Simulation summary

r2SCAN on HSE06 geometries predicts that the Zr_Al-C_Al complex in alpha-Al2O3 (No. 167) (charge -1, spin 1/2, about C1 symmetry, nucleus: O with 3 Al at 1.77 to 1.88 Å, 2.45 Å from the atom with the most spin) (remark: this charge is never the stable one; in a test radical the isotropic part was over 25% off the all-electron value) has an isotropic ¹⁷O hyperfine coupling a of -25.4 MHz and an axial ¹⁷O hyperfine coupling b (A∥ = a + 2b) of -5.19 MHz.
r2SCAN+rVV10 gives the etch step (*O)3Si(OH) + HF(g) + HF(g) → (*O)2SiF(OH) + *OH + HF(g) (HF breaking the Si-O back bond, with a second HF as the proton's relay) on a-SiO2 surface, OH coverage 4.1 nm⁻² (Si site with initial Si–O bond lengths of 1.60, 1.63, 1.64 and 1.64 Å, cell area 1.45 nm²) (remark: this method missed its lab check on barriers; one patch of a glass that a learned potential made; one site of one small amorphous model; the surface is metastable, as it has a lower form) an activation barrier (from the adsorbed state) of 1.24 eV.
PBEsol on HSE06 geometries predicts that the La_Zr-C_O complex in monoclinic ZrO2 (charge 0, spin 1/2, on the O site with 4 Zr at a mean 2.21 Å, about C1 symmetry, nucleus: Zr with 6 O at 2.03 to 2.22 Å and 1 C at 2.54 Å, 2.54 Å from the atom with the most spin) (remark: the isotropic part is numerically unsure by about 3 MHz; the isotropic part lacks core polarization) has an isotropic ⁹¹Zr hyperfine coupling a of -42.9 MHz.
LAK on r2SCAN geometries gives a Zn atom (neighbours O at 1.99, 2.01 and 2.06 Å; H at 1.56 Å; nearest metal Zn at 3.03 Å; 1.56 Å from the defect) at an O vacancy holding two H (charge 0; as two H on metals; the missing O was bonded to 3 In and 1 Zn; nearest metals In at 2.0 Å, In at 2.1 Å, Zn at 2.5 Å, In at 2.6 Å and Zn at 3.2 Å) in amorphous In-Ga-Zn-O (In:Ga:Zn = 2:1:3) (remark: such values missed their lab check; a learned potential made the glass) a quadrupole coupling C_Q of ⁶⁷Zn of -24.0 MHz and a field-gradient asymmetry η of 0.86.
HSE predicts that an N dangling bond (backed by three Si) with S in place of the N near the interface of Si3N4 on Si(111) (5.1 Å into the amorphous Si3N4 from interface 1) (remark: one site in one model; not checked against measurements) has a passivation reaction energy (negative if exothermic) exchanging atoms with orthorhombic S8 and N2 molecules (Fermi level at mid-gap of Si) of 0.87 eV.
RPBE//r2SCAN+rVV10 gives the reaction O-H* + Ti(OiPr)4 → O-Ti(OiPr)3* + iPrOH (first ligand exchange) on hydroxylated In2O3 (bixbyite) (111), 3.4 bridging OH/nm^2 (in-plane supercell area 1.78 nm²) (remark: r2SCAN+rVV10 missed its lab check on barriers; a more strongly bound state lies off this path) an activation barrier (from the adsorbed state) of 0.30 eV.
r2SCAN-D4/SMD//B3LYP-D4 predicts that Si–N bond cleavage in the silicon nitride cluster model Si(NHSiH3)2(NH2)-NH2 by HF with H3PO4 in aqueous solution (explicit solvation by 3 extra waters, 1 molar etchant in preassociated form, associative channel) (remark: this method missed its lab check; the change with temperature is unreliable; ωB97M-V's Si-N barriers are far below those from measured etch rates) has a log10 of the Eyring rate per bond in s⁻¹ (80 °C, 1 mol/L of preassociated etchant) of 6.7 and a log10 of the Eyring rate per bond in s⁻¹ (160 °C, 1 mol/L of preassociated etchant) of 8.2.
HSE06 ΔSCF on r2SCAN+rVV10 geometries gives a W atom (in F4W; bonded to 4 F, and to 2 O of the surface) of the adsorbed product of the step WF5* → WF4* + F* (earlier: WF6 dissociates at its bond to F) on clean wurtzite ZnO(10-10) (surface concentration Γ = 0.75 nm⁻²) (remark: not checked against measurements; the product may have lower forms; less sure, as electrons probably drifted into a level that the hole pulls down; less sure for a transition metal in a compound) a core-level W 4f7/2 binding-energy shift (relative to W bonded to 6 F in gaseous WF6) of -4.26 eV.
HSE06 on r2SCAN geometries predicts that an O atom (bonded to 2 In and 2 Zn at 2.03 to 2.16 Å) in amorphous In-Ga-Zn-O (In:Ga:Zn = 1:3:6) (defect-free quenched configuration #6) (remark: such values missed their lab check; a learned potential made the glass; the sign means little, as η is near 1) has a quadrupole coupling C_Q of ¹⁷O of 3.38 MHz.
r2SCAN+rVV10 on rev-vdW-DF2 geometries predicts that an ordered monolayer of the phosphonic acid C11H23O3P (R-PO(OH)2 → RPO3H* + H*, R = undec-10-enyl, H* on a surface anion) on unmodified HfO2(001) in the monoclinic phase (2.53 molecules/nm², 2 per cell) (remark: this kind of calculation missed its lab check; such changes were mostly too negative; the surface may rebuild to a lower form; protons moved, so the layer isn't quite the equation's product; includes a rearrangement of the surface) has a change in work function on coating (the step in the vacuum level, with no band bending) of -1.88 eV.
rev-vdW-DF2 predicts that CH3CHCH2 on Si-precovered (16.1 nm⁻²), Si-terminated CoSi2(111) (slab cell with a surface area of 1.12 nm²) has a shortest bond from adsorbate C to surface Si of 1.95 Å, a C-H bond length within the adsorbate of 1.10 Å and a longest C-C bond length within the adsorbate of 1.56 Å.
optB88-vdW//rev-vdW-DF2 gives CH2N* → HCN* + H* on Al/Ru-terminated RuAl(110) (remark: the same calculation in rev-vdW-DF2 missed its lab check) an activation barrier from the adsorbed reactant of 0.89 eV.